formula & space group & case & theory & remark & result & experiment \\
\hline
orthorhombic CoNiSi$_{2}$ & Pmn2$_{1}$ & +1% biaxial strain in the (001) plane & PBEsol & - & density of electronic states g(E) within roughly 0.2 eV on either side of the Fermi level 0.335 states/eV per atom; strain energy 2.339 meV per atom; avg. in-plane stress (+ = tension) 3.306 GPa & - \\
hexagonal PdCo$_{2}$RuGe$_{2}$ & P-6m2 & - & BLYP & - & density of electronic states g(E) within roughly 0.2 eV on either side of the Fermi level 1.225 states/eV per atom; spin polarization near the Fermi level -44.55 %; largest on-site spin moment 0.978 μ_B & - \\
orthorhombic TiSi & Cmmm & - & revPBE & - & density of electronic states g(E) within roughly 0.2 eV on either side of the Fermi level 0.564 states/eV per atom; mean carrier speed at the Fermi energy 4.704 10⁵ m/s & - \\
tetragonal MnHg & P4/mmm & on the lattice of PdHg & PBEsol & - & density of electronic states g(E) within roughly 0.2 eV on either side of the Fermi level 0.911 states/eV per atom; mean carrier speed at the Fermi energy 4.106 10⁵ m/s; spin polarization near the Fermi level -60.41 %; G$_{Hill}$ 32.35 GPa; modulus of elasticity (Hill average) 86.65 GPa; elastic stiffness constant C$_{11}$ 118.8 GPa & - \\
CoCu & P-6m2 & - & PBE & - & density of electronic states g(E) within roughly 0.2 eV on either side of the Fermi level 1.002 states/eV per atom; mean carrier speed at the Fermi energy 3.232 10⁵ m/s; spin polarization near the Fermi level -67.35 %; largest on-site spin moment 1.726 μ_B; direction-averaged Drude plasma frequency 6.534 eV; ω$_{p}$ (basal plane) 6.888 eV & - \\
bcc Fe & Im-3m & at 8 GPa & RPBE & - & density of electronic states g(E) within roughly 0.2 eV on either side of the Fermi level 0.950 states/eV per atom; mean carrier speed at the Fermi energy 3.981 10⁵ m/s; spin polarization near the Fermi level 46.24 %; largest on-site spin moment 2.203 μ_B; direction-averaged Drude plasma frequency 6.723 eV; direction-averaged resistivity scaling figure of merit (ρ$_{0λ}$) 5.426 10⁻¹⁶ Ω m² & Fe (Im-3m) at ambient pressure: ordered moment = 2.18 μB (for Fe, spin moment, 3d plus 4s, neutron diffraction), plasma energy = 4.1 eV \\
orthorhombic Ni$_{5}$AgSn$_{2}$ & Amm2 & at 5 GPa & PBE & - & density of electronic states g(E) within roughly 0.2 eV on either side of the Fermi level 0.585 states/eV per atom & - \\
monoclinic PdRuCo$_{8}$ & P2/m & -3% biaxial strain in the (010) plane, other dimensions held & PBEsol & - & density of electronic states g(E) within roughly 0.2 eV on either side of the Fermi level 1.292 states/eV per atom; spin polarization near the Fermi level -27.22 %; largest on-site spin moment 1.653 μ_B; avg. in-plane stress (+ = tension) -18.08 GPa & - \\
tetragonal CoPdGe & P4/nmm & on the lattice of TiPdGe & PBEsol & - & density of electronic states g(E) within roughly 0.2 eV on either side of the Fermi level 1.061 states/eV per atom; spin polarization near the Fermi level -72.79 %; largest on-site spin moment 0.793 μ_B & - \\
monoclinic TaWMo$_{2}$ & P2/m & +2% biaxial strain in the (001) plane, other dimensions held & PBEsol+SOC & - & density of electronic states g(E) within roughly 0.2 eV on either side of the Fermi level 0.427 states/eV per atom; mean carrier speed at the Fermi energy 6.778 10⁵ m/s & - \\
monoclinic Nb$_{2}$V$_{2}$CN$_{3}$ & Cm & -2% uniaxial strain along [001] & PBEsol & - & density of electronic states g(E) within roughly 0.2 eV on either side of the Fermi level 0.456 states/eV per atom & - \\
W3GaN & Pm-3m & - & r²SCAN+rVV10 & - & density of electronic states g(E) within roughly 0.2 eV on either side of the Fermi level 0.480 states/eV per atom & - \\
CdI2-type FeBr$_{2}$ & - & +1% uniaxial strain along [11-20] & r2SCAN & - & density of electronic states g(E) within roughly 0.2 eV on either side of the Fermi level 0.815 states/eV per atom; mean carrier speed at the Fermi energy 1.504 10⁵ m/s; spin polarization near the Fermi level -100 %; largest on-site spin moment 3.488 μ_B & unstrained FeBr2 (hexagonal, P-3m1): ordered moment = 4.4 μB (for Fe, neutron diffraction) \\
Sn2PbSi & R3m & on the lattice of Sn2GeSi & PBE & doubtful & density of electronic states g(E) within roughly 0.2 eV on either side of the Fermi level 0.090 states/eV per atom & - \\
trigonal MnFe$_{2}$ & P-3m1 & - & PBEsol & - & density of electronic states g(E) within roughly 0.2 eV on either side of the Fermi level 1.185 states/eV per atom; spin polarization near the Fermi level 52.37 %; largest on-site spin moment 2.094 μ_B & - \\
trigonal MoO$_{2}$ & P-3m1 & - & r²SCAN+D3(BJ) & - & density of electronic states g(E) within roughly 0.2 eV on either side of the Fermi level 0.529 states/eV per atom; mean carrier speed at the Fermi energy 3.328 10⁵ m/s; energy relative to the Fd-3m phase -20.90 meV per atom & - \\
L12 PtNi$_{3}$ & Pm-3m & - & LDA (VWN) & - & density of electronic states g(E) within roughly 0.2 eV on either side of the Fermi level 1.751 states/eV per atom; mean carrier speed at the Fermi energy 2.428 10⁵ m/s; spin polarization near the Fermi level -62.03 %; largest on-site spin moment 0.690 μ_B & - \\
hexagonal NbTiS$_{4}$ & P-6m2 & +3.38% shear strain between [11-20] and [1-100] & r²SCAN+rVV10 & - & density of electronic states g(E) within roughly 0.2 eV on either side of the Fermi level 0.482 states/eV per atom & - \\
tetragonal KLaBi & I4/mmm & - & PBE+D4 & - & density of electronic states g(E) within roughly 0.2 eV on either side of the Fermi level 0.668 states/eV per atom & - \\
SrCuTiO4 & I4mm & - & PBE & doubtful & density of electronic states g(E) within roughly 0.2 eV on either side of the Fermi level 0.090 states/eV per atom & - \\
MnCoSn & P63/mmc & - & LDA & - & density of electronic states g(E) within roughly 0.2 eV on either side of the Fermi level 0.818 states/eV per atom; spin polarization near the Fermi level -16.83 %; largest on-site spin moment 2.752 μ_B & - \\
Mo3Al5 & P4/mmm & - & LDA & - & density of electronic states g(E) within roughly 0.2 eV on either side of the Fermi level 0.726 states/eV per atom & - \\
NbSF2 & P4/mmm & -1.5% biaxial strain in the (001) plane & PBEsol & - & density of electronic states g(E) within roughly 0.2 eV on either side of the Fermi level 0.427 states/eV per atom; mean carrier speed at the Fermi energy 5.307 10⁵ m/s; avg. in-plane stress (+ = tension) -4.516 GPa & - \\
cubic TiTaRu$_{4}$ & F-43m & on the lattice of TiTaNi4 & WC & - & density of electronic states g(E) within roughly 0.2 eV on either side of the Fermi level 0.996 states/eV per atom & - \\